[r2SCAN+rVV10] a free-standing (001) film of 5 cation layers cut from non-polar orthorhombic (Pbcn) Hf0.5Zr0.5O2, indexed on a 5.0 × 5.7 × 5.2 Å cell, Hf and Zr in alternate planes, bare (remark: not checked against measurements): surface energy (mean of both faces) = 1.9 J/m², energy relative to the bulk monoclinic (P21/c) phase = 816.2 meV per cation, energy of the crystal that it was cut from relative to the bulk monoclinic (P21/c) phase = 131.8 meV per cation, magnitude of the difference between its faces' vacuum levels = 0.00 eV
[one-shot HSE06 on r2SCAN+rVV10 orbitals and geometries] m-HfO2 (-101) slab in vacuum (P21/c, 8 cation layers), bare 2×1 slab (remark: not checked against measurements): surface energy (mean of both faces) = 1.5 J/m², energy relative to the bulk monoclinic (P21/c) phase = 398.6 meV per cation
[r2SCAN+rVV10] Pca2_1 ZrO2 (111) slab in vacuum (5 cation layers), P along c, adsorption of 1 OH⁻ on the P+ surface and 1 H⁺ on the P− surface per 46 Å² (remark: not checked against measurements): surface energy (mean of both faces, relative to the crystal and free H2O at 0 K) = 1.2 J/m², energy relative to the bulk monoclinic (P21/c) phase and free H2O at 0 K = 368.1 meV per cation, energy of the crystal that it was cut from relative to the bulk monoclinic (P21/c) phase = 34.8 meV per cation, energy change from the bare film (per pair of charges put on the faces, taking up H2O, negative if favorable) = -2.410 eV
[r2SCAN on r2SCAN+rVV10 geometries] a free-standing (100) film of 6 cation layers cut from β (C2/m) Ga2O3, indexed on a 12.2 × 3.0 × 5.8 Å cell, 2×1 cell, with 4 H2O taken up on each face per 35 Å² cell (remark: the same calculation in r2SCAN+rVV10 missed its lab check): surface energy (mean of both faces, relative to the crystal and free H2O at 0 K) = -0.6 J/m², energy change from the bare film (per H2O taken up, negative if favorable) = -0.726 eV
[r2SCAN on r2SCAN+rVV10 geometries] (110) slab in vacuum with 3 cation layers cleaved from bulk α-PbO2-type SnO2 (space group Pbcn), clean slab, indexed to a 4.7 × 5.7 × 5.2 Å bulk cell (remark: not checked against measurements): surface energy (mean of both faces) = 1.5 J/m², energy relative to the bulk rutile (P42/mnm) phase = 655.3 meV per cation, energy of the crystal that it was cut from relative to the bulk rutile (P42/mnm) phase = 50.4 meV per cation, magnitude of the difference between its faces' vacuum levels = 0.00 eV
[r2SCAN+rVV10] a free-standing (100) film of 6 cation layers cut from θ (C2/m) Al2O3, indexed on a 11.8 × 2.9 × 5.6 Å cell, 2×1 cell, with 2 NH3 taken up on each face per 33 Å² cell (remark: not checked against measurements): surface energy (mean of both faces, relative to the crystal and free NH3 at 0 K) = 0.3 J/m², energy relative to the bulk α (corundum, R-3c) phase and free NH3 at 0 K = 121.0 meV per cation, energy of the crystal that it was cut from relative to the bulk α (corundum, R-3c) phase = 76.9 meV per cation, energy change from the bare film (per NH3 taken up, negative if favorable) = -0.751 eV
[optB88-vdW//rev-vdW-DF2] orthorhombic Si2 Ti1 (Fddd, orthorhombic), (010) face, outer planes as cut: Si/Ti/Si/Si at depths of 0.0/0.7/1.4/2.1 Å, axes: 4.8 × 8.3 × 8.5 Å (remark: not checked against measurements; in this method the crystal is unstable against its neighbouring phases): surface energy = 1.9 J/m²
[r2SCAN on r2SCAN+rVV10 geometries] a free-standing (100) film of 6 cation layers cut from brookite (Pbca) TiO2, indexed on a 9.2 × 5.4 × 5.1 Å cell, with 3 HF taken up on each face per 28 Å² cell (remark: not checked against measurements): surface energy (mean of both faces, relative to the crystal and free HF at 0 K) = -1.2 J/m², energy change from the bare film (per HF taken up, negative if favorable) = -1.343 eV
[r2SCAN+rVV10 on rescaled PBEsol geometries] cubic N1 Ti1 (Fm-3m, cubic), (3 -1 1) facet, unreconstructed, vicinal to (100), most stable step-edge termination (PBEsol, mid-range chemical potentials), lowest-coordinated atom 3-fold N, excess of 0.5 N atoms per period relative to bulk plus terraces (remark: not checked against measurements): surface energy (chemical potentials midway between the pure elements' limits) = 2.7 J/m²
[r2SCAN on r2SCAN+rVV10 geometries] a free-standing (111) film of 5 cation layers cut from cubic (fluorite, Fm-3m) CeO2, with 1 × (O replaced by 2 F) on each face per 51 Å² cell (remark: not checked against measurements): surface energy (mean of both faces, relative to the crystal and free HF and H2O at 0 K) = 0.3 J/m², energy relative to the bulk cubic (fluorite, Fm-3m) phase and free HF and H2O at 0 K = 102.9 meV per cation, energy change from the bare film (per O replaced by 2 F, taking up HF and giving off H2O, negative if favorable) = -1.655 eV, magnitude of the difference between its faces' vacuum levels = 0.00 eV
[PBEsol on r2SCAN+rVV10 geometries] 10-cation-layer free-standing (11-20) slab of hexagonal wurtzite AlN (P63mc), with 1 adsorbed H2O per face in a 27 Å² surface unit cell (remark: the same calculation in r2SCAN+rVV10 missed its lab check): surface energy (mean of both faces, relative to the crystal and free H2O at 0 K) = 0.8 J/m², energy change from the bare film (per H2O taken up, negative if favorable) = -2.706 eV
[LDA on r2SCAN+rVV10 geometries] (100) slab in vacuum with 5 cation layers cleaved from bulk rock-salt GaN (space group Fm-3m), adsorbate-free (remark: not checked against measurements): surface energy (mean of both faces) = 1.3 J/m², energy relative to the bulk wurtzite (P63mc) phase = 1151.0 meV per cation, energy of the crystal that it was cut from relative to the bulk wurtzite (P63mc) phase = 872.5 meV per cation, magnitude of the difference between its faces' vacuum levels = 0.01 eV
[RPBE//rev-vdW-DF2] orthorhombic Sc1 Si1 (Cmcm, orthorhombic), (111) face, outer planes as cut: Si/Si/Sc/Sc at depths of 0.0/1.7/1.9/2.5 Å, axes: 4.0 × 9.9 × 3.7 Å (remark: not checked against measurements): surface energy (at mid-range chemical potentials) = 2.0 J/m²
[optB88-vdW//rev-vdW-DF2] cubic Al3 Sc1 (Pm-3m, cubic), (100) face, outer planes as cut: AlSc/Al2/AlSc/Al2 at depths of 0.0/2.0/4.1/6.1 Å (remark: not checked against measurements): surface energy (at mid-range chemical potentials) = 1.4 J/m²
[LDA on rescaled PBEsol geometries] W (Im-3m), (3 3 -2) surface, unreconstructed, vicinal to (110) (remark: not checked against measurements): surface energy = 4.0 J/m²